formula, system, functional, remark, result
Ru(0001) with a quarter monolayer of atomic oxygen adsorbed at hcp hollows in a (2×2) arrangement, "Ru atom (in C5H5Ru; bonded to 5 C, and to O and Ru of the surface) of the adsorbed product of the step RuCp2 → Ru(C5H5)* + C5H5*, coverage 0.99 per nm²", r2SCAN+rVV10, the product may have lower forms, min. Ru-C bond distance 2.15 Å; d_max(Ru–C) 2.22 Å; Ru–O(surf) bond length 1.98 Å; Ru–Ru bond length to the surface 2.64 Å; height relative to the topmost heavy atom of the surface before adsorption 1.1 Å
bare RuAl (110) substrate, "Ru atom (bonded to 10 C) of intact adsorbed RuCp2, coverage 1.00 per nm²", r2SCAN+rVV10, "at best metastable, as a reacted form is lower", min. Ru-C bond distance 2.17 Å; d_max(Ru–C) 2.20 Å; height relative to the topmost heavy atom of the surface before adsorption 4.5 Å